rev-vdW-DF2 gives the band of the symmetric N-H stretch of weakly hydrogen-bonded NH2 bonded to Si (one mode per cell) at the reacting site after the step N-H* + SiMe3(NMe2) → N-SiMe3* + HNMe2 on Si(100)-(2×1), with one NH2 and one H on each dimer, and every NH2 on the same side of the row (1.2 nm² cell) (remark: not checked against measurements; the product may have lower forms) an integrated IR absorption intensity per cell, polarised along the surface normal of 3.6 km/mol. rev-vdW-DF2 gives the band of the O-H stretch of OH bonded to Hf and Si (one mode per cell) at the reacting site after the step Hf-O-H* + SiH3(NiPr2) → Hf-O-SiH3* + HNiPr2 (earlier: HfCl4 binds at O-H and loses Cl as HCl, then H2O replaces the grafted group's Cl with OH, releasing HCl (three times)) on alpha-cristobalite SiO2 (101) surface carrying 4.9 × 10¹⁴ single silanols/cm² (cell area 1.6 nm²) (remark: not checked against measurements; the product may have lower forms) an integrated IR absorption intensity per cell, polarised along the surface normal of 13 km/mol. rev-vdW-DF2 predicts that the band of the antisymmetric deformation of CH3 bonded to N (11 modes per cell) at the reacting site after the step Si-H* + Hf(NMe2)4 → Si-Hf(NMe2)3* + HNMe2 on Si0.5Ge0.5(100)-(2×1) at 1 ML H coverage (one H on each dimer atom) (cell area 1.2 nm²) (remark: not checked against measurements; one random arrangement of the alloy; the product may have lower forms) has an integrated IR absorption intensity per cell, polarised along the surface normal of 16 km/mol. rev-vdW-DF2 gives the band of the C-H stretch of CH2 bonded to C and N (the highest in wavenumber of 3 such; one mode per cell) at the reacting site after the step N-H* + Hf(NEtMe)4 → N-Hf(NEtMe)3* + HNEtMe on NH2/H-terminated AlN(10-10) (one NH2 on each surface Al, one H on each surface N) (cell area 0.9 nm²) (remark: not checked against measurements; the product may have lower forms) an integrated IR absorption intensity per cell, polarised along the surface normal of 14 km/mol.